formula, case, method, remark, trap depth E_c − E_t (+/-) [eV]
fluorine incorporated in place of oxygen in an amorphous InGaZnO4 network quenched at 3 kelvin per picosecond, "original O-site coordination: 1 Ga + 2 In at 1.84, 2.06 and 2.12 Å, respectively", r²SCAN, a learned potential made the glass; not checked against measurements; one site in one model; in a larger cell the conduction band may take its electrons, -1.01